First-principles data

According to PET-MAD-S 1.6 (machine-learned potential), ordered InAs0.25P0.25Sb0.5 [P2221, No. 17] (periodic 2/2 multilayer) has a ΔH_f of -0.3 eV atom⁻¹.
According to r2SCAN, a sheet of MoSSe (remark: doubtful: it includes the strain energy of another functional's geometry) has a ΔH_f of -0.9 eV atom⁻¹.
According to LDA, MoSiC2 [P63mc, No. 186] has a ΔH_f of 0.3 eV atom⁻¹.
At the revPBE level, CaPbCl4 [R-3m, No. 166] (periodic 1/1 multilayer) shows a ΔH_f of -1.7 eV atom⁻¹.
At the optB86b-vdW level, Ti2V2Si3Pd [Pmmm] (remark: doubtful: it includes the strain energy of another functional's geometry) shows a ΔH_f of -0.5 eV atom⁻¹.
According to PBE, ordered TiTa0.5Nb0.5Ru2 [P4/mmm, No. 123] (periodic 1/1 multilayer) has a ΔH_f of -0.5 eV atom⁻¹.
According to PBEsol, ZrSnO4 [P21/c, No. 14] has a ΔH_f of -2.6 eV atom⁻¹.
According to PBE, MgSeO [R3m, No. 160] (remark: doubtful: it includes the strain energy of another functional's geometry) has a ΔH_f of -1.1 eV atom⁻¹.
According to r2SCAN, ZrSnS3Te [P1, No. 1] (periodic 3/3 multilayer) has a ΔH_f of -0.8 eV atom⁻¹.
According to PBEsol, CsCuS2 [Cmcm] has a ΔH_f of -0.6 eV atom⁻¹.
According to PBEsol, LiAgF [C2/m] (2 + 2 superlattice) has a ΔH_f of -1.6 eV atom⁻¹.
At the PBE level, MgCuCo2N [P4/mmm, No. 123] (periodic 2/2 multilayer) shows a ΔH_f of 0.2 eV atom⁻¹.
According to PET-OMAD-S (machine-learned potential), BaLaSi4 [P6/mmm, No. 191] has a ΔH_f of -0.5 eV atom⁻¹.
At the LDA level, an atomically thin sheet of bismuth sulfide (remark: doubtful: it includes the strain energy of another functional's geometry) shows a ΔH_f of -0.4 eV atom⁻¹.
According to MACE-MPA-0 (machine-learned potential), Mg2TlInH6 [P4/mmm, No. 123] (periodic 1/1 multilayer) has a ΔH_f of 0.0 eV atom⁻¹.
According to LDA, TaNb5C3N3 [P31m, No. 157] (periodic 1/1 multilayer) (remark: doubtful: it includes the strain energy of another functional's geometry) has a ΔH_f of -1.1 eV atom⁻¹.
According to PET-OMAD-S (machine-learned potential), HfIn [Pnma, No. 62] has a ΔH_f of -0.1 eV atom⁻¹.
According to r²SCAN+rVV10, an atomically thin sheet of SnSTe has a ΔH_f of -0.2 eV atom⁻¹.
According to LDA, ordered Si0.5Ge0.5S2 [Pbcm, No. 57] (periodic 2/2 multilayer) has a ΔH_f of -0.6 eV atom⁻¹.
According to PBEsol, Mg2ZnCdHg2Te6 [Pmm2, No. 25] (periodic 1/1 multilayer) has a ΔH_f of -0.4 eV atom⁻¹.
According to PBE, CoNiPd [P3m1, No. 156] has a ΔH_f of 0.1 eV atom⁻¹.
At the PBEsol level, Fe2Co2NiPd [P3m1, No. 156] (periodic 1/1 multilayer) shows a ΔH_f of 0.1 eV atom⁻¹.
At the MACE-MPA-0 (machine-learned potential) level, Hg4Se2TeS [P3m1] (2 + 2 superlattice) shows a ΔH_f of -0.2 eV atom⁻¹.
At the LDA level, ZrHf2PdSi4 [Pm, No. 6] (remark: doubtful: it includes the strain energy of another functional's geometry) shows a ΔH_f of -0.7 eV atom⁻¹.